| Crystal | Space group | Case | Functional | Remark | Result |
|---|---|---|---|---|---|
| In6S7 | P2_1/m | (010) biaxial strain, ε = -2.25% | DFT-PBEsol | - | E_strained − E_unstrained 6.489 meV atom⁻¹; mean in-plane stress (negative in compression) -1.991 GPa |
| Ca2CdTe3 | Immm | constrained to the Ca2MgTe3 lattice | DFT-PBEsol | - | isotropic aggregate V_S 2.077 km/s; Debye temperature from elastic wave velocities 223.4 K |
| Cd4HgS5 | R-3m | constrained to the Pb4HgS5 lattice | hybrid DFT (HSE06) | - | calculated minimum direct band gap 0.616 eV |
| In5AlP5Sb | P3m1 | -1% uniaxial strain along [1-100] | PET-OMat-S (machine-learned potential) | - | E_strained − E_unstrained 0.581 meV atom⁻¹; uniaxial stress (+ tensile, − compressive) -0.703 GPa |
| ZnFe3S4 | P-43m | - | OFR2 | not the ground state; doubtful | near-Fermi-level density of states (DOS, window half-width ≈ 0.2 eV) 1.031 states/eV per atom |
| PdFe | Pm-3m | - | EAM (force field) | not the ground state | bulk modulus K 170 GPa |
| Pb2Lu2O5 | P4/mmm | on the lattice of Ba2Lu2O5 | SOGGA | - | m_e* 0.24 m_e |
| NdScAs | I4/mmm | - | r2SCAN+SOC | - | near-Fermi-level density of states (DOS, window half-width ≈ 0.2 eV) 0.986 states/eV per atom; max. atomic spin moment m_s 3.192 Bohr magnetons; maximum absolute local orbital moment 0.596 Bohr magnetons |